{"formula": "diffusion of fluorine in bulk rhodium", "xc": "rev-vdW-DF2", "remark": "the same calculation in r2SCAN missed its lab check", "E_a (diffusion, incl. any defect formation) [eV]": 2.37}
{"formula": "intergranular palladium diffusion along the Σ3(111)[1-10] symmetrical tilt boundary in fcc copper", "xc": "RPBE", "remark": "the same calculation in r2SCAN missed its lab check", "activation energy for diffusion along [1-10] (including any defect formation energy) [eV]": 1.77, "activation energy for diffusion along [11-2] (including any defect formation energy) [eV]": 1.77, "activation energy in the easiest direction minus the bulk value [eV]": -0.06, "lowest grain-boundary diffusion activation energy relative to bulk, including the segregation energy [eV]": -0.05}